Simulation summary

compound & space group & system & theory & remark & result \\
\hline
Hf1 O3 Se5 Ta3 & Pmm2 & - & r2SCAN & - & density of states within about 0.4 eV of the Fermi energy 0.256 states/eV per atom \\
SnGeSi & P3m1 & neutral Sn-on-Si antisite (next to 4 Sn), 24-atom cell & PBEsol & - & density of states within about 0.4 eV of the Fermi energy 0.070 states/eV per atom \\
Ti$_{3}$C$_{2}$Ge MAX phase & - & - & LAK & - & density of states within about 0.4 eV of the Fermi energy 0.285 states/eV per atom \\
Ta4Nb2C2N & P1 & - & r2SCAN & - & density of states within about 0.4 eV of the Fermi energy 0.328 states/eV per atom; mixing enthalpy with respect to Cm Ta$_{4}$Nb$_{2}$N$_{3}$ and Cm Ta$_{4}$Nb$_{2}$C$_{3}$ -13.52 meV/atom \\
Al1 Cu1 Ti2 & Pmmm & $\mathrm{Cu_{Al}}^{0}$, supercell of 32 atoms & PBE & - & density of states within about 0.4 eV of the Fermi energy 1.033 states/eV per atom \\
Co1 Ni4 Si10 & Immm & - & AM05 & - & density of states within about 0.4 eV of the Fermi energy 0.232 states/eV per atom \\
ordered Sn$_{0.25}$Si$_{0.25}$Ge$_{0.5}$ & R3m & $\mathrm{B_{Si}}$, x_B = 25% & optB88-vdW & - & density of states within about 0.4 eV of the Fermi energy 0.156 states/eV per atom \\
Ge5C & P3m1 & neutral C vacancy, 24-atom cell & SCAN & - & density of states within about 0.4 eV of the Fermi energy 0.170 states/eV per atom \\
Gd1 H6 La1 & R-3m & $\mathrm{Va_{Gd}}^{0}$, supercell of 32 atoms & PBE & doubtful & density of states within about 0.4 eV of the Fermi energy 0.115 states/eV per atom; spin polarisation of the electronic states near the Fermi level 9.19 % \\
C5 Hf4 Ta1 & I4/m & $\mathrm{Cl_{C}}$ (next to 4 Hf and 2 Ta), x_Cl = 5% & r2SCAN & - & density of states within about 0.4 eV of the Fermi energy 0.170 states/eV per atom \\
Co2 Mo1 Si3 Ti2 & Cmcm & - & PBEsol & - & density of states within about 0.4 eV of the Fermi energy 0.572 states/eV per atom \\
ordered Zr$_{0.5}$Ti$_{0.5}$N & R-3m & $\mathrm{Va_{Zr}}^{0}$, supercell of 32 atoms & PBEsol & - & density of states within about 0.4 eV of the Fermi energy 0.331 states/eV per atom \\
Hf2 Ir1 Si4 Ti1 & Pm & $\mathrm{Zr_{Hf}}$ (site 1 of 2), x_Zr = 12.5% & r2SCAN & - & density of states within about 0.4 eV of the Fermi energy 0.433 states/eV per atom \\
Ga5As2Sb3 & R3m & - & TPSS & - & density of states within about 0.4 eV of the Fermi energy 0.048 states/eV per atom \\
Ga2Al2N3As & P3m1 & - & PBE & - & density of states within about 0.4 eV of the Fermi energy 0.152 states/eV per atom \\
Ga1 Sn3 Zr5 & P6$_{3}$/mcm & - & PBEsol & - & density of states within about 0.4 eV of the Fermi energy 0.588 states/eV per atom \\